Computed values

- Na4TlBr5 (Immm): r²SCAN+rVV10 electron effective mass along a 0.65 mₑ, electron effective mass along b 0.85 mₑ
- Na4(BrO3)(ClO3)3 (R3): r2SCAN meta-GGA electron effective mass in the ab plane 15 mₑ
- Mo(S2O5)(SO4) (Cc): r²SCAN+U m_e* (9° from a*) 2.1 mₑ, m_e* (9° from [001]) 12 mₑ, electron effective mass along b 15 mₑ
- PaHTeSe (R3m): r²SCAN+rVV10 electron effective mass in the ab plane 4.0 mₑ
- ordered Hf0.5Ti0.5GeO4 (I-4m2): r2SCAN meta-GGA electron effective mass in the ab plane 3.8 mₑ, electron effective mass along the c axis 13 mₑ
- MnMoTeO6 (P2_12_12): r²SCAN+U+rVV10 electron effective mass along a 1.0 mₑ, electron effective mass along b 1.3 mₑ, electron effective mass along the c axis 12 mₑ
- Cs3KCu2As2 (Pm): r²SCAN+rVV10 electron effective mass along b 0.32 mₑ, m_e* (15° from a*) 0.48 mₑ, m_e* (15° from [001]) 0.57 mₑ
- LaEuGe2O7 (C2): r2SCAN meta-GGA electron effective mass at 24° from the normal to the ab plane 9.8 mₑ, electron effective mass along b 14 mₑ, electron effective mass along an axis tilted 7 degrees from [10−1] 30 mₑ
- NaPu2Cl6 (P4_2/mnm): r²SCAN+rVV10 electron effective mass in the ab plane 26 mₑ
- Pb7Cl2F12 (P-6): r2SCAN meta-GGA electron effective mass in the ab plane 3.0 mₑ, electron effective mass along the c axis 0.87 mₑ
- Cs2Ag2PaSe4 (C2/m): r²SCAN+rVV10 m_e* (17° from [001]) 3.0 mₑ, electron effective mass along b 4.6 mₑ, m_e* (17° from a*) 15 mₑ
- MnAl2I6Br2 (C2/m): r²SCAN+U+rVV10 effective mass of electrons in the [101] direction 2.5 mₑ, m_e* (22° from [001]) 3.6 mₑ, electron effective mass along b 4.3 mₑ
- GaC4N2H4I3 (P-1): r²SCAN+rVV10 electron effective mass along an axis tilted 18 degrees from [1−1−1] 4.8 mₑ, electron effective mass along an axis tilted 14 degrees from [1−11] 10 mₑ, electron effective mass along an axis tilted 29 degrees from [110] 26 mₑ
- CsC2AsH6Se2 (C2/c): r2SCAN meta-GGA electron effective mass along an axis tilted 2 degrees from [10−1] 0.35 mₑ, electron effective mass along b 0.99 mₑ, electron effective mass along an axis tilted 3 degrees from [101] 1.3 mₑ
- NaLiPaBr6 (P-31c): r²SCAN+rVV10 electron effective mass in the ab plane 42 mₑ, electron effective mass along the c axis 43 mₑ
- Mg3PdO2(BO3)2 (C2/m): r2SCAN meta-GGA electron effective mass along b 5.2 mₑ, m_e* (13° from [001]) 34 mₑ